We ran r²SCAN with HSE06 band edges on an Al-for-Zn substitution in monoclinic Mg$_{4}$ZnO$_{5}$ in C2/m, No. 12 and found that its (1+/0) level relative to the valence band maximum is 5.36 eV and its (1+/0) level's depth below the conduction band minimum is 0.04 eV. When a F-for-S substitution in orthorhombic WMoS$_{4}$ in Cmm2, No. 35 (site 4e at 0 0.12 0.33) is calculated with r²SCAN+rVV10 with HSE06 band edges, the (1+/0) level relative to the valence band maximum is 0.71 eV, the (1+/0) level's depth below the conduction band minimum is 0.82 eV, the (0/1−) level relative to the valence band maximum is 1.34 eV and the (0/1−) level's depth below the conduction band minimum is 0.19 eV. We ran HSE06 on a Ge-for-Ga substitution paired with a Hf-for-Ga substitution in β-gallium oxide and found that its total magnetization for charge state q = +2 is 0 μ_B. We ran r²SCAN with HSE06 band edges on interstitial N in Sr2TaN3 in Cmc21 and found that its PL FWHM (300 K, hole capture, initial charge -1) is 0.59 eV. We ran r²SCAN with HSE06 band edges on a Pr vacancy defect in orthorhombic perovskite praseodymium indate (remark: further charges may be stable) and found that its number of unpaired spins in the +3 charge state (4f electrons not counted) is 0.00, its number of unpaired spins in the +1 charge state (4f electrons not counted) is 0.00, its number of unpaired spins in the -2 charge state (4f electrons not counted) is 1 and its number of unpaired spins in the -3 charge state (4f electrons not counted) is 0.00. When an orthorhombic nickel trialuminide(100) slab in Pnma, No. 62 (top layer Al, then Ni) is calculated with r2SCAN, the E$_{vac}$ − E$_{F}$ is 4.3 eV. We ran r²SCAN+rVV10 with HSE06 band edges on Ge on As's site in In3AsSe6 in P-1 (remark: further charges may be stable) and found that its emission FWHM at 300 K for electron capture in charge state 0 is 0.33 eV. When a Se-for-P substitution in orthorhombic Sr$_{3}$P$_{4}$ in Fdd2, No. 43 (site 16b at 0.09 0.17 0.99) is calculated with r²SCAN+rVV10 with HSE06 band edges, the (1+/0) level relative to the valence band maximum is 0.58 eV, the (1+/0) level's depth below the conduction band minimum is 0.91 eV, the (0/1−) level relative to the valence band maximum is 1.00 eV and the (0/1−) level's depth below the conduction band minimum is 0.50 eV.